Calculated properties

Calculations on La3Zn2Al [P4/mmm] with DFT (r2SCAN) yield a minimum lanthanum–zinc bond distance d_min of 3.24 Å and a minimum lanthanum–aluminum bond distance d_min of 3.29 Å.
With r2SCAN+rVV10, we obtain for Th4SiPTe2 [P2/m] a minimum thorium–phosphorus bond distance d_min of 2.88 Å, a minimum thorium–silicon bond distance d_min of 2.91 Å and a minimum thorium–tellurium bond distance d_min of 3.25 Å.
With DFT (r2SCAN), we obtain for Mg₆RhGa₂ [P6̄2m, #189] a minimum magnesium–rhodium bond distance d_min of 2.64 Å and a minimum magnesium–gallium bond distance d_min of 2.89 Å.
Calculations on Ca₂Pd₅Ga₅ [Pmmm, #47] with DFT (r2SCAN) yield a minimum palladium–gallium bond distance d_min of 2.55 Å and a minimum calcium–palladium bond distance d_min of 2.92 Å.
Calculations on LaPt₄Al₃ [R3̄m, #166] with DFT (r2SCAN) yield a minimum platinum–aluminum bond distance d_min of 2.50 Å and a minimum lanthanum–platinum bond distance d_min of 3.16 Å.
Calculations on Ba8BiAs3I4 [R-3m] with r2SCAN+rVV10 yield a minimum barium–arsenic bond distance d_min of 3.27 Å, a minimum barium–bismuth bond distance d_min of 3.39 Å and a minimum barium–iodine bond distance d_min of 3.62 Å.
With DFT (r2SCAN), we obtain for MgPdIn [I4mm] a minimum magnesium–palladium bond distance d_min of 2.77 Å and a minimum palladium–indium bond distance d_min of 2.86 Å.
With DFT (r2SCAN), we obtain for ZrSn [Pnma, #62] a minimum zirconium–tin bond distance d_min of 2.90 Å.
Calculations on Ti₄VFe [C2/m, #12] with DFT (r2SCAN) yield a minimum titanium–iron bond distance d_min of 2.48 Å and a minimum titanium–vanadium bond distance d_min of 2.68 Å.
With DFT (r2SCAN), we obtain for TiCu₅Sn₂ [P4/mmm, #123] a nearest-neighbour spacing d(Cu–Cu) of 2.63 Å, a minimum copper–tin bond distance d_min of 2.63 Å and a minimum titanium–copper bond distance d_min of 2.74 Å.
With DFT (r2SCAN), we obtain for potassium metasilicate [Cmce, #64] a minimum silicon–oxygen bond distance d_min of 1.60 Å and a minimum potassium–oxygen bond distance d_min of 2.68 Å.
Calculations on BaMg₄Ga [Pmma, #51] with DFT (r2SCAN) yield a minimum magnesium–gallium bond distance d_min of 2.71 Å and a minimum barium–gallium bond distance d_min of 3.38 Å.